First-principles data

compound  case  functional  remark  defect level (+1/0) above EV of 4H-SiC [eV]
C dangling bond back-bonded to three Si atoms near the interface of SiO2 on the polar faces of 4H-SiC (model 3)  in the 4H-SiC, 0.9 Å away from interface 2 with SiO2, C face (000-1)  HISS  one site in one model; one charge is only metastable; the same calculation in HSE06 failed its lab check  -0.19